Ga2O3 (amorphous), O atom (neighbours Ga at 1.84 Å (which has 4 O), Ga at 1.88 Å (4 O), Ga at 1.95 Å (5 O); 2.58 Å from the defect) at interstitial H (charge -1; as H on metal; nearest metals Ga at 1.6 Å, Ga at 2.5 Å, Ga at 2.6 Å, Ga at 2.8 Å and Ga at 3.7 Å); r2SCAN (remark: not checked against measurements; a learned potential made the glass; usually not the lowest form at this charge; includes a lasting rearrangement of the glass; without the cell's charged background, about 0.2 eV higher per unit of positive charge; with the core hole its sign may differ); initial-state O 1s binding energy relative to the average for oxygen in the defect-free film 0.20 eV; initial-state O 1s core-level binding energy shift relative to the same atom in the defect-free structure -0.55 eV
hydrogenated amorphous silicon carbonitride (SiCN:H) with 39% H (modelled as Si36N22C28H54), one triplet O2 molecule, at one cell's lowest site, centred 2.69 Å from the nearest atom of the undisturbed glass, closest contact O to H 2.53 Å; rev-vdW-DF2 on r2SCAN+rVV10 geometries (remark: not checked against measurements; the glass is a bond-switching model; the search can miss sites where the gas takes an electron or reacts); ΔE_sol (free gas → dissolved state, negative if exothermic) -0.25 eV
one Y atom on unsupported monolayer h-BN with a four-atom pore (one N and its three neighbours missing), at the relaxed adatom position; r2SCAN+rVV10; Bader charge on the Y atom 2.23 e; Hirshfeld spin moment of Y 0.03 μ_B; net magnetic moment (spin) 3 μ_B; d_min(Y–N) 2.29 Å; d_min(Y–B) 2.79 Å
N_O defect in a-In-Zn-O (In/Zn = 5/1), O site, original bond lengths 1.90 Å (Zn), 2.09 Å (In), 2.22 Å (In), Fermi energy at the CBM, relative to ½N2 and ½O2; HSE06 (remark: a learned potential made the glass; not checked against measurements, and a related check on crystals missed; one site in one model); formation energy in charge state +1 4.34 eV; formation energy in charge state -1 4.87 eV
C2H4 adsorbate on the Al termination of θ-CuAl2(001) with an existing nitrogen adlayer of 10.9 atoms nm⁻², surface cell area 1.46 nm²; r2SCAN+rVV10//rev-vdW-DF2 (remark: the same calculation in rev-vdW-DF2 missed its lab check on clean surfaces; the surface itself rearranges; may include a further rebuilding of the surface); adsorption energy E_ads (negative = bound) -0.27 eV; change in adsorption energy relative to the clean surface (positive = weaker binding) 1.17 eV
monoclinic (P21/c) HfO2 with V on 3.12% of the cation sites and N on 1.56% of the anion sites, stress-free, one quasi-random Hf31VO63N cell; HSE06 on r2SCAN+rVV10 geometries (remark: not checked against measurements); theoretical energy band gap (counting any defect levels) 3.85 eV
gaseous AlCl2(OEt); PBE0-D3(BJ); R(Al-Cl), central atom-ligand 2.071 Å; R(Al-O), central atom-ligand 1.665 Å; q(Al) of the central atom, IAO 1.19 e; QTAIM charge on the central Al 2.44 e
Al(CH3CH(CH2)CH3)(CH3CH(CH3)O) adsorbed on Al-terminated γ-TiAl(110); r2SCAN+rVV10//rev-vdW-DF2 (remark: the same calculation in rev-vdW-DF2 missed its lab check; the slab's lower magnetic state isn't used); energy of formation from Al(s), CH4(g), H2O(g) and H2(g) 2.34 eV
NH2/NH-terminated β-Si3N4(0001) (6.0 NH2 nm⁻², 6.0 NH nm⁻²), band of the antisymmetric N-H stretch of NH2 bonded to Si (one mode per cell) at the reacting site after the step N-H* + MoF6 → N-MoF5* + HF, cell area 1.5 nm²; r2SCAN+rVV10 (remark: such values missed their lab check in r2SCAN+rVV10; the product may have lower forms); harmonic vibrational wavenumber ν̃ 3591 1/cm; ν_anh (Morse estimate) 3434 1/cm; harmonic band position after H → D exchange 2645 1/cm
interstitial oxygen in amorphous gallium zinc oxide (Ga:Zn = 2:1), q = -1, d(O–Zn) = 1.96 Å, d(O–Ga) = 2.03, 2.07 Å; r2SCAN (remark: a learned potential made the glass); AIM charge q(O) of that atom -0.92 e
gaseous GeH2(NHMe2), name: (dimethylamine)dihydridogermanium; ωB97X-D3(BJ); zero-point energy EZP 3.002 eV
hexagonal LiCu2Sn intermetallic (space group P6_3/mmc, #194), geometry optimized at the r²SCAN level; r2SCAN; areal ballistic conductance for transport normal to the (0001) plane 0.597 ×10¹⁵ S/m²; areal ballistic conductance for transport normal to the (10-10) plane 0.538 ×10¹⁵ S/m²; areal ballistic conductance for transport normal to the (11-20) plane 0.538 ×10¹⁵ S/m²; areal ballistic conductance for transport normal to the (10-11) plane 0.557 ×10¹⁵ S/m²
Cl-passivated Ge(110), reaction H(g) + Cl* → HCl(g) (abstraction by a radical) at a surface Ge atom, 1.36 nm² surface cell; transition-state theory on HSE06-D3(BJ)//r2SCAN+rVV10 (remark: r2SCAN+rVV10 missed its lab check on barriers; includes the strain of a crowded layer); log10 of the gas-surface reaction rate in s⁻¹ per free site at a reactant gas pressure of 1 Torr and 300 °C 5.3; log10 of the gas-surface reaction rate in s⁻¹ per free site at a reactant gas pressure of 1 Torr and 400 °C 5.5
Si(001)-2x1:Cl, reaction C (second layer) + Si (top layer) → C (top layer) + Si (second layer) (direct exchange between the top two layers; the two bonded atoms swap places directly, with no adatom or vacancy to help), 2.36 nm² surface cell; rev-vdW-DF2//r2SCAN+rVV10 (remark: not checked against measurements); reaction energy 1.24 eV
the gas-phase dissociative electron attachment e⁻ + HfCl4(OH2) → HfCl4⁻ + H2O; r2SCAN-D4//ωB97X-D3(BJ) (remark: not checked against measurements); 0 K thermochemical threshold energy -0.50 eV
gas-phase dissociative ionization e⁻ + IrCp(C2Me2)(CO) → IrCp(C2Me2)⁺ + CO + 2 e⁻, C2Me2: 2-butyne; PBE0-D3(BJ)//ωB97X-D3(BJ) (remark: not checked against measurements); 0 K thermochemical threshold energy 8.37 eV
amorphous oxide of In and Zn in the atomic ratio 2:1, O atom (bonded to 2 In and 2 Zn; 2.89 Å from the defect) at interstitial H (charge +1; as a hydroxyl; nearest metals Zn at 2.7 Å, In at 2.7 Å, In at 2.9 Å, Zn at 3.0 Å and In at 3.2 Å); r2SCAN (remark: not checked against measurements; a learned potential made the glass; without the cell's charged background, about 0.2 eV higher per unit of positive charge; with the core hole its sign may differ); initial-state O 1s binding energy relative to the average for oxygen in the defect-free film -0.14 eV; initial-state O 1s core-level binding energy shift relative to the same atom in the defect-free structure -0.21 eV
dissociation of adsorbed N2H4 into 2 adsorbed NH2 on Mo(110) at a Br precoverage of 6.2 nm⁻², surface cell area 1.12 nm²; optB88-vdW//rev-vdW-DF2 (remark: the same calculation in rev-vdW-DF2 missed its lab check on clean surfaces' barriers); activation energy from the adsorbed reactant 0.50 eV; reverse barrier referenced to the products adsorbed separately 3.10 eV; transition-state destabilisation relative to the clean surface, both energies referenced to the gas (positive = less stable) 0.43 eV
Al0.67Sc0.33N in the flat-layer P6_3/mmc-type hexagonal structure (planarity imposed), 16.7% of cation sites occupied by La, Al24Sc16La8N48 SQS supercell, one configuration, coherent with wurtzite (0001) at -1% biaxial strain; HSE06 on r2SCAN+rVV10 geometries (remark: not checked against measurements); ΔE relative to the wurtzite film 297.1 meV per formula unit
Al(100) surface carrying 18.9 adsorbed fluorine atoms per nm², with no termination before adsorption, reaction HF(g) → F(surface) + 1/2 H2(g), 1.27 nm² surface cell; RPBE//r2SCAN+rVV10 (remark: r2SCAN+rVV10 missed its lab check; a rebuilt layer, which a real surface needn't reach); average ΔE of reaction over the coverage range from zero to the present coverage -1.57 eV
amorphous SiO2 with 4.1×10¹⁴ OH/cm², reaction O-H* + Ru(EtCp)2 → O-Ru(EtCp)* + EtCpH (Ru(EtCp)2 = bis(ethylcyclopentadienyl)ruthenium) at a full inhibitor layer of 2,2,6,6-tetramethyl-3,5-heptanedione (enol) (bound by Hthd + OH* → C11H19O2* + H2O; 1.4 per nm²), surface cell area 1.45 nm², p = 10 Pa; transition-state theory on HSE06-D3(BJ)//r2SCAN+rVV10 (remark: not checked against measurements; one patch of a glass that a learned potential made; the reference layer relaxed to a lower form; the slab has a lower form; with estimated vibrations); Arrhenius activation energy for reaction from the adsorbed state (250 °C) 3.50 eV; log10 of the rate constant from the adsorbed state in s⁻¹ at 250 °C -22.6; log kb (base 10, backward reaction, s⁻¹) at 250 °C 6.7; EA (Arrhenius) for volatile product desorption at 250 °C 1.21 eV; 250 °C desorption rate constant of the gaseous product, as log10(k/s⁻¹) 6.0; log10 of the reactive sticking probability at 250 °C -34.0
layered hexagonal (held flat) AlN with Y on 8.33% of the cation sites, with the dopants confined to every second basal plane, stress-free, Al44Y4N48 cell; r2SCAN+rVV10 (remark: not checked against measurements); unit-cell dimension a 3.342 Å; c lattice parameter 4.274 Å
reaction intermediate for Hf–O bond cleavage by Cl⁻ in Hf(OH)3-OHf(OH)3 (HfO2 cluster model) in aqueous solution, 3 further explicit waters, etchant at 1 mol/L, a path on which the metal first binds the new group; at this point: with the bond whole and a new group other than water on the metal; ωB97M-V/SMD//B3LYP-D4; Wiberg bond order (WBO) of the hafnium–oxygen bond to the leaving group 0.47; IAO-derived charge of the hafnium center 1.61 e; IAO partial charge of the leaving oxygen atom -0.82 e; bond order (Wiberg) of the new Hf–Cl linkage 0.59
cubic ruthenium silicide (RuSi) (space group Pm-3m, #221), oxygen atoms inserted at random interstitial positions, mean over directions with stationary atoms, 6.1 defects for every 100 sites of the host lattice; LDA + Kubo-Greenwood on PBEsol geometries (remark: not checked against measurements); electrical resistivity in the T → 0 limit 151 uOhm cm; ρ_res/c (c = defect concentration) 25 μΩ cm per % of sites
pair of neutral Cd and Sb atoms in vacuum, most stable electronic state found, E = 0 for the dissociated atoms; scalar-relativistic CCSD(T) (remark: not checked against measurements); interaction energy at a separation of 1.5 Å 32.60 eV; interaction energy at a separation of 1.6 Å 21.53 eV; interaction energy at a separation of 1.8 Å 9.425 eV; interaction energy at a separation of 2 Å 4.046 eV; interaction energy at a separation of 2.2 Å 1.701 eV; interaction energy at a separation of 2.4 Å 0.782 eV
C2H2 surface species on a Mo3Si(110) slab with silicon termination; r2SCAN+rVV10//rev-vdW-DF2 (remark: the same calculation in rev-vdW-DF2 missed its lab check on binding energies); adsorption free energy in the harmonic approximation at 200 °C and 10 Pa -1.16 eV; adsorption free energy in the harmonic approximation at 300 °C and 10 Pa -0.90 eV; adsorption free energy in the harmonic approximation at 400 °C and 10 Pa -0.64 eV
hydrogen-passivated silicon (001) 2×1 surface having SB steps without rebonded edge atoms, reaction BCl3(g) + H* → BCl2* + HCl(g) (exchange with a surface group; the two bonds swap partners) at a surface Si atom at a step's edge, 4.73 nm² surface cell; r2SCAN+rVV10 (remark: not checked against measurements); energy barrier measured from the adsorbed state 1.97 eV; transition state energy with respect to the isolated reactants 1.67 eV; reverse activation barrier measured from the adsorbed final state 1.26 eV; overall reaction barrier, maximum energy rise from any state to a subsequent state, including product desorption 1.97 eV
rhombohedral lithium tantalum oxide (LiTaO3) (space group R3c, #161), LiNbO3 structure, strained along the (11-20) normal, in-plane lattice vectors fixed; PBEsol (remark: not checked against measurements); theoretical strength σth without Poisson contraction (uniaxial strain, first Cauchy stress peak) 12.0 GPa; ε_eng at peak tensile stress 9.0 %
the first intermediate in the aqueous cleavage of the Si-Si bond of Si(OH)3-SiH3 (a cluster model of silicon) by NH2O⁻, 3 further explicit waters, etchant at 1 mol/L, associative path; at this point: adduct; B3LYP-D4/C-PCM; Si-Si bond distance (bond to the leaving group) 2.366 Å
gadolinium-doped HfO2 in the polar Pca2_1 phase, Gd on 6.25% of cation sites with compensating V_O on 1.56% of O sites, (001) film, εxx = εyy = +1%, single SQS cell (Hf30Gd2O63); LDA (remark: not checked against measurements); mean static dielectric constant at fixed strain 22.2; κ along the surface normal of the film (static, fixed strain) 22.5; orientationally averaged ε∞ 5.10; static relative permittivity εr along the long axis a at constant strain 19.8; constant-strain static dielectric constant, b-axis component 24.4; static dielectric constant parallel to the polarization axis c at constant strain 22.5
elementary step WO2Cl* + * → WOCl* + O* on tetragonal WSi2(112) with Si termination; rev-vdW-DF2 (remark: this method missed its lab check; the saddle has no imaginary mode on a rigid slab); activation energy from the adsorbed reactant 1.12 eV
amorphous oxide of In and Zn in the atomic ratio 1:1, In atom (bonded to 5 O at 2.13 to 2.22 Å), quenched structure 4, no defects; HSE06 on r2SCAN geometries (remark: such values missed their lab check, which had only other elements; a learned potential made the glass); C_Q(¹¹⁵In) 258 MHz